DFT results

1. Y2Zr3Pt6Sb6 (yttrium zirconium platinum antimonide) (space group Cm, monoclinic): hybrid DFT (HSE06) computed direct gap Eg^dir 1.52 eV, computed fundamental gap including spin–orbit effects 0.92 eV
2. brannerite-type ZnV2O6 (space group C2/m), gap: HSE06, wavelength: 193, period: 100, width: 30, height: 150: r2SCAN with the gap of HSE06, with independent particles n_film(193 nm) 2.04, imaginary refractive index k of the film at 193 nm 1.17